formula & space group & case & functional & remark & result \\
\hline
MgSc$_2$GeO$_6$ & No. 146 & - & HSE06 & doubtful & orientationally averaged effective hole mass (harmonic average) 2.242 m₀ \\
BP & P63/mmc & +0.75% biaxial strain in the (0001) plane & GFN1-xTB (tight binding) & doubtful & orientationally averaged effective hole mass (harmonic average) 0.521 m₀ \\
InGaCl$_6$ & No. 5 & - & r²SCAN+D3(BJ) & - & orientationally averaged effective hole mass (harmonic average) 2.092 m₀; G$_{VRH}$ 10.90 GPa; Young's modulus (Voigt–Reuss–Hill average) 27.63 GPa; VRH Poisson's ratio 0.267 \\
ZrSiS$_4$ & No. 88 & - & PBEsol & - & orientationally averaged effective hole mass (harmonic average) 0.491 m₀ \\